dissociative ionization of gaseous Fe(CO)2 to Fe(CO)⁺ + CO + 2e⁻ by electron impact
functional: r²SCAN-D4//ωB97X-D3(BJ)
remark: not checked against measurements
thermochemical onset at 0 K: 8.60 eV

the gas-phase dissociative electron attachment e⁻ + 1-C4H8 → allyl + CH3⁻, parent molecule: 1-butene, allyl: allyl radical
functional: r²SCAN-D4//ωB97X-D3(BJ)
remark: not checked against measurements
thermochemical onset at 0 K: 2.86 eV

the gas-phase ion-pair formation e⁻ + V(SiH3)Cl3 → V(SiH3)Cl2⁺ (rearranged) + Cl⁻ + e⁻
functional: ωB97M-V//ωB97X-D3(BJ)
remark: not checked against measurements; unsure, as CCSD(T) disagrees
thermochemical onset at 0 K: 6.93 eV

dissociative ionization of gaseous InOI into InI + O⁺ + 2 e⁻ by electron impact
functional: CCSD(T)//ωB97X-D3(BJ)
remark: not checked against measurements
thermochemical onset at 0 K: 15.91 eV

the gas-phase ion-pair formation e⁻ + SiH(NSi2H6) → SiH⁻ + NSi2H6⁺ (rearranged) + e⁻
functional: B2GP-PLYP-D3(BJ)//ωB97X-D3(BJ)
remark: not checked against measurements
thermochemical onset at 0 K: 9.24 eV

the gas-phase dissociative electron attachment e⁻ + O2CH → HCO⁻ + O, parent molecule: the neutral radical of the formato ligand
functional: ωB97M-V//ωB97X-D3(BJ)
remark: not checked against measurements
thermochemical onset at 0 K: 3.92 eV

the gas-phase ion-pair formation e⁻ + GaCl(OH2) → GaCl⁻ + H2O⁺ + e⁻
functional: PBE0-D3(BJ)//ωB97X-D3(BJ)
remark: not checked against measurements
thermochemical onset at 0 K: 12.44 eV

gas-phase dissociative attachment (e + GeH3(OH) → OH⁻ + GeH3)
functional: B2GP-PLYP-D3(BJ)//ωB97X-D3(BJ)
remark: not checked against measurements
thermochemical onset at 0 K: 2.51 eV

gas-phase dissociative ionization e⁻ + ZnEt(CF3) → Zn(CF3)⁺ + C2H5 + 2 e⁻
functional: B2GP-PLYP-D3(BJ)//ωB97X-D3(BJ)
remark: not checked against measurements
thermochemical onset at 0 K: 11.07 eV

dissociative attachment process e + GeH2F → F + GeH2⁻ in the gas phase
functional: CCSD(T)//ωB97X-D3(BJ)
remark: not checked against measurements
thermochemical onset at 0 K: 3.13 eV

gas-phase dissociative ionization e⁻ + SH(NEtMe) → SH⁺ + NEtMe + 2 e⁻
functional: B2GP-PLYP-D3(BJ)//ωB97X-D3(BJ)
remark: not checked against measurements
thermochemical onset at 0 K: 12.72 eV

gas-phase dissociative electron attachment e⁻ + Ru(allyl)Br(CO) → Ru(allyl)(CO)⁻ + Br
functional: r²SCAN-D4//ωB97X-D3(BJ)
remark: not checked against measurements; a ground state's spin is unsure
thermochemical onset at 0 K: 2.58 eV

gas-phase dissociative electron attachment e⁻ + Si(OH)(OtBu) → Si(OH) + OtBu⁻
functional: ωB97M-V//ωB97X-D3(BJ)
remark: not checked against measurements
thermochemical onset at 0 K: 3.12 eV

the gas-phase dissociative ionization e⁻ + ZnEt(NCO) → ZnEt⁺ + NCO + 2 e⁻
functional: ωB97M-V//ωB97X-D3(BJ)
remark: not checked against measurements
thermochemical onset at 0 K: 11.53 eV

I⁻ formation via the gas-phase ion-pair process AuI + e → I⁻ + Au⁺ + e
functional: CCSD(T)//ωB97X-D3(BJ)
remark: not checked against measurements; includes a large, rough spin-orbit shift
thermochemical onset at 0 K: 8.53 eV

dissociation of an isolated HOF molecule into OF and H⁻ upon capture of a free electron
functional: B2GP-PLYP-D3(BJ)//ωB97X-D3(BJ)
remark: not checked against measurements
thermochemical onset at 0 K: 3.58 eV

gas-phase ion-pair formation e⁻ + GaBr3(py) → GaBr3⁻ + pyridine⁺ + e⁻, py: pyridine
functional: B2GP-PLYP-D3(BJ)//ωB97X-D3(BJ)
remark: not checked against measurements
thermochemical onset at 0 K: 8.66 eV

gas-phase dissociative electron attachment e⁻ + ZnEt(NiPr2) → ZnEt + NiPr2⁻
functional: PBE0-D3(BJ)//ωB97X-D3(BJ)
remark: not checked against measurements
thermochemical onset at 0 K: 2.26 eV

gas-phase dissociative electron attachment e⁻ + GaH(OMe)2 → Ga(OMe)2 + H⁻
functional: CCSD(T)//ωB97X-D3(BJ)
remark: not checked against measurements
thermochemical onset at 0 K: 2.74 eV

the gas-phase dissociative ionization e⁻ + HSCH2CH2SH → HSCH2CH2S + H⁺ + 2 e⁻, parent molecule: 1,2-ethanedithiol
functional: B2GP-PLYP-D3(BJ)//ωB97X-D3(BJ)
remark: not checked against measurements
thermochemical onset at 0 K: 17.15 eV

the gas-phase ion-pair formation e⁻ + IrF(CO)3 → Ir(CO)3⁺ + F⁻ + e⁻
functional: PBE0-D3(BJ)//ωB97X-D3(BJ)
remark: not checked against measurements
thermochemical onset at 0 K: 9.08 eV

gas-phase dissociative ionization e⁻ + Ti(MeCp)Br3 → Ti(MeCp)Br2 + Br⁺ + 2 e⁻
functional: PBE0-D3(BJ)//ωB97X-D3(BJ)
remark: not checked against measurements
thermochemical onset at 0 K: 14.71 eV

the gas-phase dissociative ionization e⁻ + IrOCl3 → IrOCl2 + Cl⁺ + 2 e⁻
functional: ωB97M-V//ωB97X-D3(BJ)
remark: not checked against measurements
thermochemical onset at 0 K: 14.99 eV

gas-phase DI channel e⁻ + MgClI → 2e⁻ + MgCl⁺ + I
functional: CCSD(T)//ωB97X-D3(BJ)
remark: not checked against measurements
thermochemical onset at 0 K: 11.06 eV